Formula & System & Theory & Remark & Result \\
\hline
O-terminated TiN(111) (1 ML of O on the sites of the next N layer, with H on one third of the O atoms) & surface O atom (bonded to 3 Ti, and to Ga of the adsorbate; level with the adsorbate-free surface's top heavy atom) beside intact adsorbed GaMe3, 1.08 nm⁻² coverage & r2SCAN on r2SCAN+rVV10 geometries & an idealized termination & Bader charge of O (ground state) -1.29 e; Bader charge of O (with the core hole, counting its charge) -0.84 e \\
HfCl$_{4}$ adsorption on OH- and H-covered Ge(100)-2×1, one OH and one H per dimer, all OH on the same side of the row & undissociated, 0.78 molecules/nm² & RPBE-D3//r2SCAN+rVV10 & not checked against measurements; at best metastable, as a reacted form is lower in r2SCAN+rVV10 & adsorption energy (negative if bound) -1.21 eV \\
HN(CH3)2 adsorbed on Mo(111) & - & rev-vdW-DF2 & this method missed its lab check on binding energies & harmonic free energy of adsorption at 10 Pa (200 °C) -0.08 eV; harmonic free energy of adsorption at 10 Pa (300 °C) 0.15 eV; harmonic free energy of adsorption at 10 Pa (400 °C) 0.39 eV \\
atomic O on the Cu(100) surface & 1.7 O atoms/nm², most stable site & rev-vdW-DF2 & - & vibrational frequency of O in the fixed host (lowest of three modes) 314 cm⁻¹; vibrational frequency of O in the fixed host (middle of three modes) 333 cm⁻¹; vibrational frequency of O in the fixed host (highest of three modes) 337 cm⁻¹ \\